DFT results

Ir3 Sc2 Zr1 (Cmmm, no. 65) by DFT-r2SCAN -> permittivity at 633 nm (ε1) -3.6, permittivity at 633 nm (ε2) 16
C6H8ClNO (P2_1/c, no. 14) by r²SCAN+rVV10 -> nearest neighbours (H–O) 0.98 Å, nearest neighbours (H–N) 1.03 Å, nearest neighbours (C–H) 1.08 Å, nearest neighbours (C–O) 1.35 Å, nearest neighbours (C–C) 1.38 Å, nearest neighbours (H–Cl) 2.09 Å
Cl1 Er1 O3 Se1 (Pnma, no. 62) by DFT-r2SCAN -> electrons per atom (filled shells, O 2p) 4.9, band centre from the valence band top (filled shells, O 2p) -2.43 eV
In1 Rh2 Si1 Sr1 (P4/nmm, no. 129) by DFT-r2SCAN -> electrons per atom (filled shells, Si 3p) 2.8, band centre from the Fermi level (filled shells, Si 3p) -3.68 eV
Cu2 La1 O7 Ra2 Tl1 (Pmm2, no. 25) by DFT-r2SCAN -> sizes of spin moments (with spin-orbit coupling, Cu) 0.48 μB
ordered Na0.5Li1.5Si3 (Pnma, no. 62) by DFT-r2SCAN -> volume 17.5 Å³ per atom
Ir1 Mn1 Rh1 W1 (Pmmm, no. 47) by DFT-r2SCAN -> sizes of spin moments (with spin-orbit coupling, W) 0.60 μB, sizes of spin moments (with spin-orbit coupling, Mn) 2.99 μB, net spin moment (with spin-orbit coupling) 2.05 μB per formula unit
Mg3InBi (Cmcm) by r²SCAN+rVV10 -> quadrupole coupling size (Bi) 283 MHz, highest NQR line (Bi) 46.7 MHz